Computed values

Within HSE06, an O vacancy neighboring an In-for-Hf substitution in baddeleyite-type hafnium oxide (charge 0, spin 1/2, on the O site with 3 Hf at a mean 2.08 Å, about C1 symmetry, nucleus: O with 2 Hf at 2.01 to 2.09 Å and 1 In at 2.12 Å, 2.12 Å from the atom with the most spin) (remark: this charge is never the stable one) is found to have a net p spin on the atom (in its PAW sphere) of 0.033 electrons.